Simulation summary

Crystal	Symmetry	System	experimental value	Method	Result
Mo3 N4 W1	P-3m1	-	-	DFT-PBE	a-axis lattice constant 2.859 angstrom; lattice constant c 11.47 angstrom
Hf1 Sb2 Sr1 Te2	Pmm2	S_Te (13-fold site), at a (100) biaxial strain of -0.75% (ordered structure's axes), site fraction 1/8	-	DFT-PBEsol	a-axis lattice constant 4.193 angstrom; b-axis length 4.204 angstrom; lattice constant c 9.208 angstrom; mean distance between the dopant and its 13 nearest neighbours 3.403 angstrom; ΔV/V (per-atom volumes) -0.891 %
Al2 B3 N5	Cm	Sn_Al (site 1 of 2), sublattice concentration 1/6	-	DFT-PBEsol	a-axis lattice constant 9.099 angstrom; b-axis length 2.777 angstrom; lattice constant c 7.004 angstrom; mean distance between the dopant and its 4 nearest neighbours 2.032 angstrom; ΔV/V (per-atom volumes) 3.287 %
Cd2 Hg1 S5 Zn2	Cm	Cl_S (site 2 of 5), sublattice concentration 1/15	-	DFT-PBE	a-axis lattice constant 7.151 angstrom; b-axis length 4.084 angstrom; lattice constant c 17.00 angstrom; mean distance between the dopant and its 4 nearest neighbours 2.864 angstrom; ΔV/V (per-atom volumes) 3.237 %
Cu2 Se1 Te1	Pmm2	Ag_Cu (8-fold site), sublattice concentration 1/16	-	PBE+D3(BJ)	a-axis lattice constant 3.065 angstrom; b-axis length 3.967 angstrom; lattice constant c 6.440 angstrom; mean distance between the dopant and its 8 nearest neighbours 2.722 angstrom; ΔV/V (per-atom volumes) 1.185 %
Ir2PdCuB2	Cc	-	-	DFT-PBE	a-axis lattice constant 6.636 angstrom; b-axis length 10.08 angstrom; lattice constant c 5.486 angstrom
Au1 Pd1	Pm-3m	-	-	DFT-PBE	a-axis lattice constant 3.218 angstrom; ρ_calc 15.11 g/cm3; mean NN distance 2.787 angstrom; closest atom–atom distance 2.787 angstrom
HfTiSi4	F222	-	-	DFT-PBE	a-axis lattice constant 4.941 angstrom; b-axis length 8.472 angstrom; lattice constant c 8.752 angstrom; ρ_calc 6.141 g/cm3; mean NN distance 2.594 angstrom; closest atom–atom distance 2.577 angstrom
GeSb2Te4	R3m	-	GeSb2Te4 (stable, layered, R-3m): density = 6.467 g/cm³ (calculated from lattice parameters)	r2SCAN+rVV10	a-axis lattice constant 4.245 angstrom; lattice constant c 42.06 angstrom; ρ_calc 6.272 g/cm3; mean NN distance 2.968 angstrom; mean interlayer distance 14.02 angstrom
O5 Sb1 V1	Pm	-	-	DFT (LDA)	a-axis lattice constant 3.774 angstrom; b-axis length 3.664 angstrom; lattice constant c 6.549 angstrom; ρ_calc 4.840 g/cm3; mean NN distance 1.830 angstrom; avg. distance from V to its 6 NNs 1.896 angstrom
Mo1 N2 Ti1	P-3m1	-	-	DFT (LDA)	a-axis lattice constant 2.816 angstrom; lattice constant c 5.501 angstrom; ρ_calc 7.551 g/cm3; mean NN distance 2.116 angstrom; closest atom–atom distance 2.102 angstrom
4Hb-TaSe₂	-	-	a = 3.46, c = 25.18 Å (4H(b)); TaSe2 (α): density = 8.6 g/cm³	PBE+D3(BJ)	a-axis lattice constant 3.426 angstrom; lattice constant c 24.57 angstrom; ρ_calc 9.012 g/cm3; mean NN distance 2.594 angstrom; mean interlayer distance 6.142 angstrom